| Crystal | Space group | Functional | Calculated Eg (direct) [eV] |
|---|---|---|---|
| Li2PdBr6 | P-31m | LDA | 1.111 |